4H-silicon carbide, P-on-C substitution paired with the H interstitial, most stable configuration of each charge state
functional: DD-r2SCAN
remark: the pair may not be bound; not checked against measurements
lowest principal elastic dipole moment at charge +2 and EF = Ev (positive sign: defect expands the lattice): 19.2 eV
second-largest principal value of the elastic dipole tensor Pij at q = +2 with the Fermi level at the valence band edge (positive sign for expansion): 23.9 eV
largest principal value of the elastic dipole tensor in charge state +2 with the Fermi level at the VBM (positive for lattice expansion): 24.3 eV

aqueous oxidation of the Si-H bond of Si(OSiH3)3-H (a cluster model of silicon's native oxide) by H2O2 with NH3, stepwise oxidation mechanism, with 3 additional explicit waters, etchant as a preformed complex at 1 M
functional: LC-ωPBE-D3(BJ)/SMD//B3LYP-D4
remark: this method missed its lab check; the change with temperature is unreliable
common logarithm of the transition-state theory (TST) rate per bond per second with 1 molar pre-associated etchant at 80 °C: -5.1

Cu(111) with adsorbed HBr and no other surface species or termination layer, molecularly adsorbed at 1.14 per nm²
functional: RPBE
remark: the same calculation in r2SCAN+rVV10 missed its lab check; at best metastable, as a reacted form is lower in r2SCAN+rVV10
adsorption energy E_ads (negative = exothermic): -0.02 eV

OH-terminated m-HfO2(-111) (terminal OH: 2.3 nm⁻², bridging OH: 2.3 nm⁻²), surface Hf atom (bonded to 7 O, and to F of the adsorbate; 1.9 Å below the adsorbate-free surface's top heavy atom) beside reacted ClF3 (split into ClF2 (on Hf) and F (on Hf)), adsorbed at an areal density of 0.76/nm²
functional: r2SCAN+rVV10
remark: other products may be lower
Hf-O bond length (min): 2.00 Å
distance from Hf to its farthest bonded O neighbor: 2.61 Å
interatomic distance of the Hf-F bond (substrate to adsorbate): 2.27 Å

clean (111) surface of rhodium, Al atom (in AlCl2; bonded to 2 Cl, and to 3 Rh of the surface) of the adsorbed product of the step AlCl3 → AlCl2* + Cl*, adsorbed at an areal density of 1.01/nm²
functional: RPBE ΔSCF on r2SCAN+rVV10 geometries
remark: its lab check passed, but had no case like this; its calibration, in a metal, may not carry over; the product may have lower forms
Al 2p3/2 BE (vs. EF, one-point calibration to experiment): 73.02 eV

reaction RuCp(CO)* → Ru(Cp)* + CO* on Ru(10-11)
functional: rev-vdW-DF2
remark: this method puts whole depositions too far uphill
energy of reaction with all species adsorbed separately: -0.02 eV

decomposition of surface-bound CHCF to surface-bound CCF and hydrogen adatom on Ir(111)
functional: rev-vdW-DF2
d(C–H) at the transition state for the bond being cleaved: 1.55 Å
magnitude of the TS imaginary frequency with the slab atoms held fixed: 1010 cm⁻¹
q_Bader(ads) at the TS: -0.48 e
ZPE(TS) − ZPE(reactant state): -0.17 eV

a-Al2O3 slab with 7.2 surface OH per nm², reaction O-H* + Mo(PhEt)2 → O-Mo(PhEt)(PhEt·H)* (Mo(PhEt)2 = bis(ethylbenzene)molybdenum) at a full inhibitor layer of aniline (bound by aniline + OH* → C6H6N* + H2O; 4.5 per nm²), less one molecule per cell,, lateral cell area: 1.11 nm²
functional: r2SCAN+rVV10
remark: not checked against measurements; from a constrained structure, not a true saddle; one patch of a glass that a learned potential made; the slab has a lower form
transition-state level, with the zero of energy at the separated reactants: 6.06 eV
Ea from the adsorbed state: 6.94 eV
inhibitor-induced shift in transition-state energy (inhibited minus uninhibited surface, each at its best site): 5.79 eV